DFT results

Formula, Space group, System, Functional, Substitution energy [eV]
Mg2Ir2Si, C2/m, "Au atom occupying an Ir lattice site, site fraction 1/12", DFT-PBEsol, 1.09